Computed values

When the reaction Al(CH3)2Cl2* + NiCl* → Al(CH3)Cl2* + Ni(CH3)Cl* on the Al-terminated NiAl(100) surface is calculated with RPBE//rev-vdW-DF2 (remark: the saddle is only one stage's, and another may be higher; DFT didn't follow the whole path), the energy barrier measured from the isolated adsorbed reactants is 0.57 eV.
When an O atom (bonded to 3 In; 3.80 Å from the defect) at an O vacancy holding one H (charge +1; as H on metal; the missing O was bonded to 1 In, 1 Ga and 1 Zn; nearest metals Ga at 1.8 Å, Zn at 2.0 Å, In at 2.2 Å, In at 3.3 Å and In at 3.7 Å) in amorphous 10:1:1 indium-gallium-zinc oxide is calculated with r²SCAN (remark: not checked against measurements; a learned potential made the glass; the structure isn't a minimum in HSE06; without the cell's charged background, about 0.2 eV higher per unit of positive charge; with the core hole its sign may differ), the initial-state O 1s binding energy relative to the average for oxygen in the defect-free film is -0.86 eV and the O 1s binding energy shift in the initial-state approximation, relative to the same atom without the defect is 0.05 eV.
We ran RPBE//r²SCAN+rVV10 on the reaction H2(g) + CH3* → H* + CH4(g) (exchange with a surface group; the molecule's H atom bonds to the surface group's C atom, and the rest of the molecule stays on the surface) at a surface Ga atom on otherwise clean α phase of the c(4×4) reconstruction of GaAs(001) (a neighbouring As bears H, the dimer is the middle one of its block, 1.28 nm² cell) (remark: not checked against measurements) and found that its adsorption energy before reaction (negative if bound) is 0.04 eV, its energy change on going from the separated reactants to the separated products is 0.39 eV, its reaction energy ΔE, separated reactants → separated products, at the most favorable site found is -0.42 eV and its reaction energy ΔE, separated reactants → adsorbed products (before desorption) is 0.47 eV.
We ran BEEF-vdW on rev-vdW-DF2 geometries on an ordered monolayer of the amine C6H7N (R-NH2 → RNH2*, R = phenyl) on clean hexagonal La2O3(0001) slab (3.74 molecules per nm², 2 per cell) (remark: this kind of calculation missed its lab check; such changes were mostly too negative) and found that its ΔWF upon coating (vacuum-level offset, band bending not included) is -0.51 eV.
We ran optB88-vdW//rev-vdW-DF2 on the dissociation of adsorbed CHC(O)CCHO into adsorbed CC(O)CCHO and H on Ir(100) (remark: the same calculation in rev-vdW-DF2 missed its lab check) and found that its transition-state energy relative to the adsorbed reactant is 1.11 eV.
When hydrogen in an interstitial position adjacent to a vanadium-on-silicon substitution in 4H-SiC (4H polytype, charge -1, spin 1/2, on the hexagonal site of Si, about Cs symmetry, nucleus: C with 3 Si at 1.84 to 1.87 Å and 1 V at 2.00 Å, 2.0 Å from the atom with the most spin, mean of 2 alike) is calculated with DD-PBE0 on HSE06 geometries (remark: a mean over unlike nuclei or directions), the isotropic ¹³C hyperfine coupling constant is -15.2 MHz, the axial component b of the carbon-13 hyperfine tensor (A∥ = a + 2b) is 1.13 MHz and the spin-up minus spin-down electron count in the atom's Voronoi cell is -0.010 electrons.
We ran ωB97X-D3(BJ) on the reaction of B(CH3)2(OH) with H2O to form B(CH3)(OH)2 and CH4 in the gas phase and found that its first reactant's reacting B–C bond length is 1.58 Å, its MBO of the reacting B–C bond in reactant 1 is 1.18, its B Hirshfeld charge (first reactant) is 0.23 e, its H–O bond length (reacting bond, second reactant) is 0.96 Å and its Mayer bond order of the reacting H-O bond in the second reactant is 1.00.
When the W_Hf–Sc_Hf complex in ordered Hf0.5Zr0.5O2 (No. 7) (polar orthorhombic phase, Hf and Zr in alternate (001) planes, charge 0, spin 1/2, about C1 symmetry) is calculated with DD-PBE0 on HSE06 geometries, the total hafnium spin population is 0.01 electrons, the total oxygen spin population is 0.21 electrons, the total scandium spin population is 0.00 electrons, the total tungsten spin population is 0.74 electrons and the total zirconium spin population is 0.04 electrons.